Formula	System	Method	Remark	Result
the gas-phase reaction GeH3(tBu) → GeH3 + tBu	-	ωB97M(2)//PBE0-D3(BJ)	-	bond dissociation enthalpy at 298 K 299.5 kJ/mol
gas-phase reaction Ag(OEt) → Ag + OEt	-	CCSD(T)//PBE0-D3(BJ)	not checked against measurements	bond dissociation enthalpy at 298 K 185.5 kJ/mol
the gas-phase reaction InMe3(CO) → InMe3 + CO	-	CCSD(T)//PBE0-D3(BJ)	-	bond dissociation enthalpy at 298 K 16.1 kJ/mol
the gas-phase reaction ReCp(vtms)(CO)2 → ReCp(vtms)(CO) + CO	vtms: vinyltrimethylsilane	PBE0-D3(BJ)	not checked against measurements	bond dissociation enthalpy at 298 K 232.6 kJ/mol; reaction entropy at 298 K and 1 bar 140 J/(mol K)
gas-phase reaction BCl(OH)2 → B(OH)2 + Cl	-	PBE0-D3(BJ)	not checked against measurements	bond dissociation enthalpy at 298 K 502.3 kJ/mol; reaction entropy at 298 K and 1 bar 137 J/(mol K)
gas-phase reaction AlMe2(SiH3) → AlMe2 + SiH3	-	r2SCAN-D4//PBE0-D3(BJ)	not checked against measurements	bond dissociation enthalpy at 298 K 273.0 kJ/mol
gas-phase reaction TaMe → Ta + Me	-	PBE0-D3(BJ)	spin-orbit coupling is treated only roughly	bond dissociation enthalpy at 298 K 216.2 kJ/mol; reaction entropy at 298 K and 1 bar 103 J/(mol K)
the gas-phase reaction MgBr2 → MgBr + Br	-	CCSD(T)//PBE0-D3(BJ)	not checked against measurements	bond dissociation enthalpy at 298 K 397.0 kJ/mol
the gas-phase reaction Si(allyl)Me3 → SiMe3 + allyl	-	ωB97M(2)//PBE0-D3(BJ)	not checked against measurements	bond dissociation enthalpy at 298 K 327.1 kJ/mol
gas-phase reaction Ta(CF3)F4 → TaF4 + CF3	-	PBE0-D3(BJ)	-	bond dissociation enthalpy at 298 K 238.3 kJ/mol; reaction entropy at 298 K and 1 bar 174 J/(mol K)
the gas-phase reaction AlF3(CO) → AlF3 + CO	-	PBE0-D3(BJ)	this method missed its lab check	bond dissociation enthalpy at 298 K 63.3 kJ/mol; reaction entropy at 298 K and 1 bar 131 J/(mol K)
the gas-phase reaction Ru(EtCp)Et(CO)2 → Ru(EtCp)Et(CO) + CO	-	ωB97M-V//PBE0-D3(BJ)	this method missed its lab check	bond dissociation enthalpy at 298 K 132.1 kJ/mol; Gibbs energy of reaction at 298 K and 1 bar 88 kJ/mol; Gibbs energy of reaction at 500 K and 1 bar 56 kJ/mol; Gibbs energy of reaction at 700 K and 1 bar 24 kJ/mol
gas-phase reaction Zr(CF3)(OMe)3 → Zr(CF3)(OMe)2 + OMe	-	CCSD(T)//PBE0-D3(BJ)	not checked against measurements; a species has a lower, rearranged form	bond dissociation enthalpy at 298 K 484.0 kJ/mol
the gas-phase reaction Ru(tfac)3 → Ru(tfac)2 + tfac	tfac: trifluoroacetylacetonato	ωB97M-V//PBE0-D3(BJ)	not checked against measurements	bond dissociation enthalpy at 298 K 323.7 kJ/mol; Gibbs energy of reaction at 298 K and 1 bar 256 kJ/mol; Gibbs energy of reaction at 500 K and 1 bar 208 kJ/mol; Gibbs energy of reaction at 700 K and 1 bar 160 kJ/mol
gas-phase reaction ScCl3(NMe3) → ScCl3 + NMe3	-	ωB97M-V//PBE0-D3(BJ)	not checked against measurements	bond dissociation enthalpy at 298 K 177.0 kJ/mol; Gibbs energy of reaction at 298 K and 1 bar 128 kJ/mol; Gibbs energy of reaction at 500 K and 1 bar 93 kJ/mol; Gibbs energy of reaction at 700 K and 1 bar 59 kJ/mol
gas-phase reaction Ru(C6H6)(dmbd) → Ru(dmbd) + C6H6	dmbd: 2,3-dimethylbutadiene	ωB97M-V//PBE0-D3(BJ)	not checked against measurements; unsure, as CCSD(T) disagrees	bond dissociation enthalpy at 298 K 296.2 kJ/mol; Gibbs energy of reaction at 298 K and 1 bar 242 kJ/mol; Gibbs energy of reaction at 500 K and 1 bar 205 kJ/mol; Gibbs energy of reaction at 700 K and 1 bar 169 kJ/mol
gas-phase reaction BMe3(NCMe) → BMe3 + MeCN	NCMe: acetonitrile	CCSD(T)//PBE0-D3(BJ)	-	bond dissociation enthalpy at 298 K 16.1 kJ/mol
gas-phase reaction GeH2Et2 → GeHEt2 + H	-	ωB97M-V//PBE0-D3(BJ)	-	bond dissociation enthalpy at 298 K 353.6 kJ/mol; Gibbs energy of reaction at 298 K and 1 bar 316 kJ/mol; Gibbs energy of reaction at 500 K and 1 bar 291 kJ/mol; Gibbs energy of reaction at 700 K and 1 bar 264 kJ/mol
gas-phase reaction Zr(GeH3)Cl3 → ZrCl3 + GeH3	-	ωB97M(2)//PBE0-D3(BJ)	not checked against measurements	bond dissociation enthalpy at 298 K 225.8 kJ/mol
gas-phase reaction SeHI → SeH + I	-	CCSD(T)//PBE0-D3(BJ)	spin-orbit coupling is treated only roughly	bond dissociation enthalpy at 298 K 164.6 kJ/mol
gas-phase reaction SnCl3(OCH2CF3) → SnCl3 + OCH2CF3	-	ωB97M(2)//PBE0-D3(BJ)	not checked against measurements	bond dissociation enthalpy at 298 K 319.0 kJ/mol
the gas-phase reaction FeBr2 → FeBr + Br	-	r2SCAN-D4//PBE0-D3(BJ)	a ground state's spin is unsure	bond dissociation enthalpy at 298 K 408.9 kJ/mol
gas-phase reaction HfCp2F2 → HfCp2F + F	-	PBE0-D3(BJ)	not checked against measurements	bond dissociation enthalpy at 298 K 586.8 kJ/mol; reaction entropy at 298 K and 1 bar 144 J/(mol K)
the gas-phase reaction Co(CO)2(NO)(NMe3) → Co(CO)(NO)(NMe3) + CO	-	ωB97M-V//PBE0-D3(BJ)	this method missed its lab check; the functionals disagree widely; spin-contaminated	bond dissociation enthalpy at 298 K 104.3 kJ/mol; Gibbs energy of reaction at 298 K and 1 bar 54 kJ/mol; Gibbs energy of reaction at 500 K and 1 bar 20 kJ/mol; Gibbs energy of reaction at 700 K and 1 bar -14 kJ/mol